- gaseous Ni(hfac)2, hfac: hexafluoroacetylacetonato: ωB97M-V//PBE0-D3(BJ) (remark: a ground state's spin is unsure) ground-state multiplicity 3
- reaction CHFClI(g) + e⁻ → CHFCl⁺(g) + I⁻(g) + e⁻: PBE0-D3(BJ)//ωB97X-D3(BJ) (remark: not checked against measurements) 0 K thermochemical threshold energy 7.54 eV
- 4H-SiC in P63mc, Co on Si's site, on the hexagonal site of Si, net spin 1 μB at charge 0 and 2 μB at charge -1, in a metastable form at charge -1: hybrid DFT (HSE06) (remark: such barriers missed their lab check, and real ones can be far lower) Marcus barrier for conduction-band electron capture by the 0 charge state 1.71 eV, nonradiative hole capture barrier in the Marcus approximation, charge state -1 before capture 0.65 eV
- perovskite SrTiO₃:La,N (1 La_Sr + 1 N_O per 8 f.u.), lowest arrangement found, stress-free, space group C2, pseudocubic axes a ≤ b ≤ c: DFT (LDA) (remark: the same calculation in PBEsol on the r2SCAN+rVV10 structure missed its lab check) high-frequency dielectric constant along a 6.46, bb component of the electronic dielectric tensor 6.46, optical-frequency dielectric constant for E ∥ c 7.01
- H-terminated Si(111) (one H per surface Si atom), band of the Si-H stretch of SiH bonded to three Si (5 modes per cell) at the reacting site before the step Si-H* + SiMe3(NMe2) → Si-SiMe3* + HNMe2, 1.2 nm² cell: rev-vdW-DF2 mean harmonic wavenumber weighted by IR intensity 2074 cm⁻¹
- decomposition CHNH* → HCN* + H* over Al-terminated γ-TiAl(110): harmonic transition-state theory on optB88-vdW//rev-vdW-DF2 (remark: the same calculation in rev-vdW-DF2 missed its lab check on barriers) log10 of the rate constant of the forward reaction in s⁻¹ at 200 °C 9.8, log10 of the rate constant of the forward reaction in s⁻¹ at 300 °C 10.4, log10 of the rate constant of the forward reaction in s⁻¹ at 400 °C 10.9, common logarithm of the rate constant of the back reaction in s⁻¹ per site, at 300 °C and unit coverages 1.7
- cadmium-doped wurtzite ZnO (41.7% of cation sites), stress-free, one quasi-random Zn28Cd20O48 cell, single domain: r2SCAN+rVV10 (remark: the gap is narrow, which makes responses unsure) frozen-ion piezoelectric stress coefficient e33 -0.66 C/m2, internal-strain term of e33 2.15 C/m2, clamped-ion elastic constant C33 264 GPa
- clean Si(001)-2×1, with one Sn atom in the nearest like top site that isn't bonded to the site, reaction PH3(g) → PH2* + H* (dissociative adsorption) at the two atoms of one dimer (bare Si and bare Si), 2.36 nm² cell: r2SCAN+rVV10 (remark: not checked against measurements) ΔE_rxn from the separated reactants to the product -2.33 eV